First-principles data

Q: What does r2SCAN meta-GGA give for Mo$_2$Fe$_3$B$_2$ in No. 65?
A: The Mo 4d projected DOS at the Fermi level (states/eV per Mo atom) is 0.64, the Fe 3d projected DOS at the Fermi level (states/eV per Fe atom) is 0.46 and the B 2p projected DOS at the Fermi level (states/eV per B atom) is 0.065.